Calculated properties

When an O atom (bonded to 1 In, 1 Ga and 1 Zn; to 2 In and 1 Ga without the defect; 2.49 Å from the defect) at interstitial H (charge -1; as H on metal; nearest metals In at 1.8 Å, In at 1.8 Å, Ga at 2.7 Å, Ga at 3.1 Å and In at 3.2 Å) in amorphous InGaZnO4 is calculated with LAK on r2SCAN geometries (remark: such values missed their lab check; a learned potential made the glass; usually not the lowest form at this charge), the C_Q(¹⁷O) is 4.30 MHz.